Calculated properties

With PBEsol on HSE06 geometries, we obtain for Si on Ge's site next to a vacancy of Ge in rutile GeO2 in P42/mnm (charge -3, spin 1/2, about C1 symmetry, nucleus: Ge with 6 O at 1.88 to 1.93 Å, 3.16 Å from the atom with the most spin) (remark: the isotropic part lacks core polarization) an isotropic ⁷³Ge hyperfine coupling a of 2.19 MHz and an axial ⁷³Ge hyperfine coupling b (A∥ = a + 2b) of -0.07 MHz.
With DD-PBE0 on HSE06 geometries, we obtain for Bi on Ge's site next to S on Ge's site in diamond-cubic Ge in Fd-3m (at the measured lattice, charge 0, spin 1/2, about Cs symmetry, nucleus: Ge with 4 Ge at 2.45 Å, 6.15 Å from the atom with the most spin, mean of 2 alike) (remark: this charge is never the stable one; sensitive to the k-mesh; the isotropic part lacks core polarization) an isotropic ⁷³Ge hyperfine coupling a of -16.3 MHz and an axial ⁷³Ge hyperfine coupling b (A∥ = a + 2b) of -1.22 MHz.